DFT results

Formula  Symmetry  Functional  Calculated density [g/cm^3]  Cohesive energy per atom [eV/atom]  Density of states at the Fermi energy [per eV per atom]
Al1 Cu1 Mn2 Si3  I4mm, No. 107  r2SCAN  5.85  4.19  0.077